Computed values

FeInIrS5 (P-1) by r2SCAN+rVV10 => computed bandgap 0.25 eV
RhTiS3 (P21/m) by r2SCAN+rVV10 => volume 17.3 A^3/atom
D023 ZrAl3 by the RPA on formation and cohesion (on r2SCAN's orbitals) => RPA atomization energy per atom 4.42 eV per atom
Ni3CoO4 (I4/mmm) by a learned potential, at 300 K with vibrations, on a structure that the potential relaxed and DFT didn't => finite-temperature volume V at 300 K (MLIP, vibrations included) 9.27 A^3/atom